First-principles data

Q: What does BEEF-vdW on rev-vdW-DF2 geometries give for an ordered monolayer of the phosphonic acid C10H6F17O3P (R-PO(OH)2 → RPO3* + H2, R = 1H,1H,2H,2H-perfluorodecyl) on bare Mo(110) surface (2.86 molecules per nm², 1 per cell) (remark: not checked against measurements)?
A: The reaction energy per molecule relative to the uncoated surface and gas-phase molecules (negative = favorable) is -3.66 eV and the work function of the surface without the monolayer is 4.79 eV.

Task: estimate the r2SCAN+rVV10 on rev-vdW-DF2 geometries result for an ordered monolayer of the carboxylic acid C3H6O2 (R-COOH → RCOO* + ½ H2, R = ethyl) on bare Cu(100) surface (5.26 molecules per nm², 2 per cell) (remark: not checked against measurements).
Answer: reaction energy per molecule relative to the uncoated surface and gas-phase molecules (negative = favorable) -1.34 eV and work function of the surface without the monolayer 4.67 eV

Q: What does optB88-vdW on rev-vdW-DF2 geometries give for an ordered monolayer of the sulfonic acid C12H26O3S (R-SO3H → RSO3* + H*, R = dodecyl, H* on a surface anion) on pristine (111) face of Cu2O (3.23 molecules per nm², 1 per cell) (remark: not checked against measurements; a non-stoichiometric surface may be more stable; includes a rearrangement of the surface)?
A: The reaction energy per molecule relative to the uncoated surface and gas-phase molecules (negative = favorable) is -3.48 eV.

Task: estimate the r2SCAN+rVV10 on rev-vdW-DF2 geometries result for an ordered monolayer of the thiol C11H24S (R-SH → RS* + ½ H2, R = undecyl) on bare W(110) surface (4.04 molecules per nm², 2 per cell) (remark: not checked against measurements).
Answer: reaction energy per molecule relative to the uncoated surface and gas-phase molecules (negative = favorable) -3.39 eV and work function of the surface without the monolayer 5.02 eV

Q: What does rev-vdW-DF2 give for an ordered monolayer of the phosphonic acid C12H27O3P (R-PO(OH)2 → RPO3H* + H*, R = dodecyl, H* on a surface anion) on bare monoclinic HfO2(-111) (4.58 molecules per nm², 2 per cell) (remark: not checked against measurements; a proton has passed between the heads, so the equation gives their average form)?
A: The reaction energy per molecule relative to the uncoated surface and gas-phase molecules (negative = favorable) is -3.51 eV and the area-normalized reaction energy with respect to the uncoated substrate and the vapor (negative values favorable) is -16.1 eV/nm².

Task: estimate the rev-vdW-DF2 result for an ordered monolayer of the aminosilane C16H21NSi (O-H* + R-SiMe2(NMe2) → O-SiMe2R* + HNMe2, R = biphenyl-4-yl) on α-Al2O3(0001) hydroxylated to 15.3 bridge-bonded OH per nm² (2.56 molecules per nm², 2 per cell) (remark: not checked against measurements).
Answer: reaction energy per molecule relative to the uncoated surface and gas-phase molecules (negative = favorable) -0.66 eV and area-normalized reaction energy with respect to the uncoated substrate and the vapor (negative values favorable) -1.7 eV/nm²

Task: estimate the optB88-vdW on rev-vdW-DF2 geometries result for an ordered monolayer of the phosphonic acid C12H27O3P (R-PO(OH)2 → RPO3H* + H*, R = dodecyl, H* on a surface anion) on bare monoclinic ZrO2(-111) substrate (2.25 molecules per nm², 1 per cell) (remark: not checked against measurements; protons moved, so the layer isn't quite the equation's product).
Answer: reaction energy per molecule relative to the uncoated surface and gas-phase molecules (negative = favorable) -4.63 eV

Task: estimate the rev-vdW-DF2 result for an ordered monolayer of the phosphonic acid C18H39O3P (R-PO(OH)2 → RPO3* + H2, R = octadecyl) on pristine (100) face of TiN (4.48 molecules per nm², 2 per cell) (remark: not checked against measurements; includes a rearrangement of the surface).
Answer: reaction energy per molecule relative to the uncoated surface and gas-phase molecules (negative = favorable) -3.98 eV and area-normalized reaction energy with respect to the uncoated substrate and the vapor (negative values favorable) -17.8 eV/nm²

Q: What does BEEF-vdW on rev-vdW-DF2 geometries give for an ordered monolayer of the alcohol C8H18O (R-OH → RO* + ½ H2, R = octyl) on bare Ru(0001) (4.54 molecules per nm², 2 per cell) (remark: not checked against measurements)?
A: The reaction energy per molecule relative to the uncoated surface and gas-phase molecules (negative = favorable) is -0.88 eV and the work function of the surface without the monolayer is 5.23 eV.

Q: What does BEEF-vdW on rev-vdW-DF2 geometries give for an ordered monolayer of the thiol C12H23F3S (R-SH → RS* + H*, R = 12,12,12-trifluorododecyl, H* on a surface anion) on TiO2 (anatase, (101) surface, no adsorbates) (3.88 molecules per nm², 3 per cell) (remark: not checked against measurements; protons moved, so the layer isn't quite the equation's product)?
A: The reaction energy per molecule relative to the uncoated surface and gas-phase molecules (negative = favorable) is -1.28 eV.

Q: What does optB88-vdW on rev-vdW-DF2 geometries give for an ordered monolayer of the amine C10H6F17N (R-NH2 → RNH2*, R = 1H,1H,2H,2H-perfluorodecyl) on bare monoclinic WO3(001) substrate (3.69 molecules per nm², 2 per cell) (remark: not checked against measurements)?
A: The reaction energy per molecule relative to the uncoated surface and gas-phase molecules (negative = favorable) is -2.75 eV.

Task: estimate the r2SCAN+rVV10 on rev-vdW-DF2 geometries result for an ordered monolayer of the carboxylic acid C19H38O2 (R-COOH → RCOO* + ½ H2, R = octadecyl) on bare Au(111) (4.58 molecules per nm², 1 per cell) (remark: not checked against measurements; without the herringbone reconstruction).
Answer: reaction energy per molecule relative to the uncoated surface and gas-phase molecules (negative = favorable) -1.28 eV and work function of the surface without the monolayer 5.25 eV

Task: estimate the BEEF-vdW on rev-vdW-DF2 geometries result for an ordered monolayer of the silanetriol C11H27NO3Si (O-H* + R-Si(OH)3 → O-Si(OH)2R* + H2O, R = 11-aminoundecyl) on α-cristobalite SiO2(101) with 4.9 single silanols per nm² (2.45 molecules per nm², 1 per cell) (remark: not checked against measurements; the silanes aren't cross-linked).
Answer: reaction energy per molecule relative to the uncoated surface and gas-phase molecules (negative = favorable) -1.47 eV

Q: What does optB88-vdW on rev-vdW-DF2 geometries give for an ordered monolayer of the phosphonic acid C4H11O3P (R-PO(OH)2 → RPO3* + H2, R = butyl) on bare Co(0001) (3.81 molecules per nm², 1 per cell) (remark: not checked against measurements)?
A: The reaction energy per molecule relative to the uncoated surface and gas-phase molecules (negative = favorable) is -1.42 eV.